First-principles data

With PBE0, we obtain for the P–vacancy complex (PSi–VSi) in zircon (ZrSiO4) (remark: P_Si–v_Si can rearrange into a lower defect; the host may rearrange around v_Si(-1); v_Si can rearrange into a lower defect) a binding energy of the complex ((P_Si-V_Si)^{0} formed from P_Si^{1+} + V_Si^{1-}, positive if bound) of 0.09 eV.

With r2SCAN meta-GGA, we obtain for the neutral O vacancy (VO) in Sr2ZrIrO6 in I4/m (site 8h at 0.21 0.3 0, O-rich) a formation enthalpy of 4.29 eV.